* aqueous [TiF6]²⁻, octahedral, singlet: B3LYP-D4/C-PCM with no outer waters highest ν_harm 573 cm⁻¹
* clean W(110), (diisopropylamino)silane adsorbed on a full inhibitor layer of (dimethylamino)trimethylsilane (bound by SiMe3(NMe2) → SiC5H14N* + ½ H2; 2.0 per nm²), less one molecule per cell,, A = 1.48 nm² per cell: rev-vdW-DF2//r2SCAN+rVV10 (remark: not checked against measurements) molecular adsorption energy, E(surface + molecule) − E(surface) − E(molecule) -3.14 eV
* non-crystalline SiO2 with 1 mol of OH per 6 mol of Si (simulation cell Si36O75H6), one He atom, at the minimum-energy site of one simulation cell, centre 2.94 Å from the closest atom of the guest-free glass, closest contact He···O = 2.96 Å: r2SCAN+rVV10 (remark: not checked against measurements; the glass is a bond-switching model) gas insertion energy E_ins (w.r.t. the free gas, negative for binding) -0.05 eV, ZPE correction to the solution energy 0.02 eV
* 0.25 ML O(hcp)/Ru(0001)-(2×2), surface Ru atom (bonded to O and 9 Ru, and to Cl of the adsorbate; 1.1 Å below the adsorbate-free surface's top heavy atom; one of 4 alike) beside reacted SiCl4 (split into Cl2Si (on O and Ru) and 2 × Cl (on Ru)), adsorbed at an areal density of 0.99/nm²: r2SCAN ΔSCF on r2SCAN+rVV10 geometries (remark: its lab check passed, but had no case like this; other products may be lower) EB(Ru 3d5/2) (EF = 0, calibrated to one experimental line) 280.11 eV, ΔBE(Ru 3d5/2) vs. the substrate peak 0.12 eV, Ru 3d5/2 initial-state shift vs. the substrate line 0.20 eV, Ru 3d5/2 final-state shift vs. the substrate line -0.08 eV
* second transition state for Si–N bond cleavage in Si(NH2)3-N(CH3)2 (SiCN cluster model) by HF in aqueous solution, 3 further explicit waters, etchant at 1 mol/L, associative path; at this point: Si-N breaks: ωB97M-V/SMD//B3LYP-D4 IAO net charge q(Si) of the central atom 1.86 e, IAO partial charge of the leaving nitrogen atom -0.53 e
* single Ru adatom on the Co(0001) surface whose outermost layer is one-quarter Pt: RPBE (remark: the added element's arrangement is assumed) distance to the closest Co atom at the transition state for the easiest surface hop 2.27 Å, perpendicular height at the transition state for the most favourable hop, referenced to the clean surface's highest atom 1.79 Å, Bader charge at the saddle point for the most favorable hop 0.10 e, abs(ms) of the adatom from Hirshfeld partitioning, saddle point of the lowest-barrier hop 2.33 μB
* Cu(111) + 1.1 Br nm⁻² (terrace), etch step *CuBr + *Br → CuBr2(g) (the Cu is an adatom, and takes Br from the terrace), surface area of 0.88 nm² per cell: r2SCAN+rVV10 zero-point vibrational energy correction to the activation barrier -0.01 eV
* InGaZnO4 (amorphous, low density, 5.53 g/cm³), Zn atom (bonded to 4 O; 2.98 Å from the defect) at an O vacancy holding two H (charge +2; as one H on metal and a hydroxyl; the missing O was bonded to 1 In and 2 Ga; nearest metals Ga at 1.7 Å, In at 2.2 Å, Ga at 2.5 Å, Zn at 3.0 Å and Ga at 3.5 Å): DFT (r2SCAN) (remark: such values missed their lab check; a learned potential made the glass) ⁶⁷Zn NQCC (C_Q) -14.5 MHz, quadrupole asymmetry parameter η 0.44
* alpha-quartz SiO2 (P3221), interstitial Pt, charge +1, spin 1/2, about C2 symmetry, nucleus: Si with 4 O at 1.59 to 1.68 Å, 2.92 Å from the atom with the most spin, mean of 2 alike: PBEsol on HSE06 geometries (remark: the isotropic part lacks core polarization) isotropic hyperfine constant a(²⁹Si) 1.26 MHz, axial component b of the ²⁹Si hyperfine tensor (A∥ = a + 2b) -0.39 MHz
* reaction RuF(NH2)(g) → Ru(NH2)(g) + F(g): PBE0-D3(BJ)//ωB97X-D3(BJ) (remark: not checked against measurements) energy required to break the bond at T = 0 K 4.94 eV
* (2×1)-reconstructed Si(100) surface with one Si–OH and one Si–H per dimer, all Si–OH on the same side of the row, C atom (in C9H24HfN3; bonded to 3 H and N; one of 3 alike) of the adsorbed product of the step O-H* + Hf(NEtMe)4 → O-Hf(NEtMe)3* + HNEtMe, adsorbed at an areal density of 0.85/nm²: r2SCAN ΔSCF on r2SCAN+rVV10 geometries (remark: not checked against measurements; the product may have lower forms) C 1s BE shift with respect to C attached to 3 H and one N in gas-phase tetrakis(ethylmethylamino)hafnium -0.24 eV, initial-state C 1s CLS (ref. C bound to 3 H and N in TEMAH gas) 0.57 eV, relaxation contribution to the C 1s chemical shift, referenced to C bonded to 3 H and one N in the free Hf(NEtMe)4 molecule -0.81 eV
* ordered Hf0.5Zr0.5O2 (P21), substitutional Gd on the Zr site, atomically ordered alloy: hybrid DFT (HSE06) minimum Gd–O interatomic distance in charge state +1 2.16 Å, off-centre displacement of the Gd atom at charge +1 0.12 Å, minimum Gd–O interatomic distance in charge state -1 2.19 Å, off-centre displacement of the Gd atom at charge -1 0.06 Å
* S substituting for Al at the coincidence interface of RuAl(110) with Ti(0001), one solute atom per 1.26 nm², matched at 10:18 surface cells, rotated by 5.3°, Ti strained by -2.2% and -4.2%: RPBE (remark: the same calculation in r2SCAN missed its lab check; an idealized interface, with no sites tried inside the Ti; the conductor would break within itself first) Rice-Wang change in work of separation per solute atom, solute on the RuAl fracture surface (negative if embrittling) -0.94 eV
* Na + K system (two neutral atoms in free space), lowest-lying state found, measured from the free-atom dissociation limit: scalar-relativistic Hartree-Fock (remark: not checked against measurements) interatomic potential energy U(r) at r = 2.6 Å 0.772 eV, interatomic potential energy U(r) at r = 2.8 Å 0.485 eV
* bare monoclinic HfO2(-111), N atom (in C4H12NSi; bonded to H, C and Si, and to Hf of the surface) of reacted SiH2(NHtBu)2 (split into C4H12NSi (on Hf and O) and C4H10N (on Hf)), coverage 0.76 per nm²: r2SCAN ΔSCF on r2SCAN+rVV10 geometries (remark: its lab check passed, but had no case like this; other products may be lower) N 1s BE (vs. E_vac of the adsorbate-free surface, one-point calibration to experiment) 404.58 eV
* V_O near the a-Al2O3/a-InGaZnO4 interface, at a depth of 2.0 Å in amorphous Al2O3 from interface 1, with 2 Al and 1 In nearest neighbors: hybrid DFT (HSE06) (remark: one site in one model; one charge is only metastable; a lower structure may be missing; this method missed its lab check; includes rebonding) Franck–Condon (vertical) transition level from charge +1 to +2, above Ev of a-InGaZnO4 1.47 eV, ionic relaxation energy in charge state +2 after a vertical transition from charge state +1 1.99 eV, mass-weighted structural difference between the equilibrium geometries in charge states +2 and +1 13.0 amu^½ Å
* HfCo2Si2 (I4/mmm), (101) top surface, current in that plane and perpendicular to [010], single crystal with fully diffuse surfaces: r2SCAN + a Boltzmann size-effect model (remark: not checked against measurements; its bulk resistivity comes from a calculation that missed its lab check) 295 K resistivity of a square nanowire, 5 nm × 5 nm cross-section 24.7 μΩ-cm, 295 K resistivity of a square nanowire, 10 nm × 10 nm cross-section 16.5 μΩ-cm, 295 K resistivity of a square nanowire, 20 nm × 20 nm cross-section 12.5 μΩ-cm
* 3C-SiC (F-43m), Fe on Si's site, neutral, 1e20 defects/cm³: r2SCAN + T-matrix and Boltzmann transport (remark: this method missed its lab check) mean phonon-defect scattering rate τ⁻¹ at 2 THz from the mass perturbation VM alone 0.070 ns⁻¹, mean phonon-defect scattering rate τ⁻¹ at 3 THz from the mass perturbation VM alone 0.42 ns⁻¹, mean phonon-defect scattering rate τ⁻¹ at 4 THz from the mass perturbation VM alone 1.7 ns⁻¹, mean phonon-defect scattering rate τ⁻¹ at 6 THz from the mass perturbation VM alone 21 ns⁻¹, mean phonon-defect scattering rate τ⁻¹ at 8 THz from the mass perturbation VM alone 100 ns⁻¹, mean phonon-defect scattering rate τ⁻¹ at 12 THz from the mass perturbation VM alone 41 ns⁻¹
* asymmetric 76° grain boundary (-1 -5 2)/(-1 1 0) in C49 ZrSi2: LAK + Landauer transport (remark: the same calculation in r2SCAN missed its lab check on pure metals' clean boundaries) resistance-area product 4.50 fΩ m², R̄ (incident from (-1 -5 2) grain) 60.7 %, R̄ (incident from (-1 1 0) grain) 57.7 %, specific Landauer conductance (per unit area) 0.1316 ×10¹⁵ S/m²
* amorphous oxide with a metal composition of In:Ga:Zn = 1:3:6, O atom (bonded to 1 Ga and 3 Zn; 3.68 Å from the defect) at an O vacancy (charge 0; the missing O was bonded to 1 Ga and 2 Zn; nearest metals Zn at 1.6 Å, Ga at 1.6 Å, Zn at 2.2 Å, Zn at 2.6 Å and Ga at 3.3 Å): DFT (r2SCAN) (remark: not checked against measurements; a learned potential made the glass; with the core hole its sign may differ) ΔEB(O 1s, initial state) with respect to the pristine-film O average -0.03 eV, ΔEB(O 1s, initial state) with respect to the same site in the defect-free cell 0.14 eV
* oxygen vacancy (V_O) in amorphous gallium zinc oxide with Ga:Zn = 2:1, sample #2, 168 atoms: r2SCAN + transition-state theory (remark: a learned potential made the glass; not checked against measurements) lg(D / cm² s⁻¹) at 100 °C, Fermi level at EC, with trapping at charge 0 -22.4, lg(D / cm² s⁻¹) at 200 °C, Fermi level at EC, with trapping at charge 0 -17.5, lg(D / cm² s⁻¹) at 300 °C, Fermi level at EC, with trapping at charge 0 -14.3, lg(D / cm² s⁻¹) at 400 °C, Fermi level at EC, with trapping at charge 0 -12.1
* the reaction Co(CO)* → Co* + CO* on Si-terminated CoSi2(111) precovered with 2.7 Co per nm², 1.12 nm² cell: harmonic transition-state theory on optB88-vdW//rev-vdW-DF2 (remark: the same calculation in rev-vdW-DF2 missed its lab check on clean surfaces' barriers; only an estimate, as no saddle converged) log10 kf(200 °C) in s⁻¹ 0.8, log10 kf(300 °C) in s⁻¹ 2.8, log10 kf(400 °C) in s⁻¹ 4.2
* the reaction CH3CHCHC* → CH3CCHC* + H* on Co/Si-terminated CoSi(100): rev-vdW-DF2 C–H distance in the transition state, breaking bond 1.75 Å, imaginary frequency of the transition state (magnitude, rigid slab) 439 cm⁻¹, Q_ads^TS (Bader, net) -1.85 e, ZPE correction to the forward barrier -0.17 eV
* gaseous WCl5(NCMe), name: (acetonitrile)pentachlorotungsten: ωB97M-V//ωB97X-D3(BJ) proportion of W 5d character in the extra electron's orbital in the optimised anion structure 65 %, proportion of Cl 3p character in the extra electron's orbital in the optimised anion structure 28 %, √⟨r²⟩ of the excess-electron orbital at the anion's equilibrium structure 1.8 Å